Calculated properties

When AlGa6Zr in Cmmm, orthorhombic is calculated with r2SCAN, the minimum Ga–Ga interatomic distance is 2.50 angstrom, the NN Ga–Al separation is 2.79 angstrom and the NN Zr–Ga separation is 2.80 angstrom. When AgCdCl6Sc in P-31c, trigonal is calculated with r2SCAN+rVV10, the NN Sc–Cl separation is 2.49 angstrom, the NN Cd–Cl separation is 2.62 angstrom and the NN Ag–Cl separation is 2.74 angstrom. When BiRhSe in P2_1/c, monoclinic is calculated with r2SCAN, the NN Rh–Se separation is 2.52 angstrom and the NN Bi–Rh separation is 2.68 angstrom. When Br6NaNpRb2 in P2_1/c, monoclinic is calculated with r2SCAN+U, the NN Np–Br separation is 2.90 angstrom, the NN Na–Br separation is 2.92 angstrom and the NN Rb–Br separation is 3.46 angstrom. We ran r2SCAN on Na3Ca2TeO6 in C2/m and found that its NN Te–O separation is 2.08 angstrom, its NN Ca–O separation is 2.34 angstrom and its NN Na–O separation is 2.39 angstrom. We ran r2SCAN on Hf2Sc2Zr3 in C2/m, monoclinic and found that its minimum Sc–Sc interatomic distance is 2.83 angstrom, its NN Sc–Zr separation is 2.97 angstrom and its NN Hf–Zr separation is 3.03 angstrom. When Cs2Te3V in Cmcm, orthorhombic is calculated with r2SCAN+rVV10, the NN V–Te separation is 2.53 angstrom and the NN Cs–Te separation is 3.78 angstrom. When Bi3In2Sn2 in Cmmm, orthorhombic is calculated with r2SCAN+rVV10, the NN Sn–Bi separation is 3.14 angstrom, the minimum Bi–Bi interatomic distance is 3.17 angstrom and the NN In–Sn separation is 3.25 angstrom.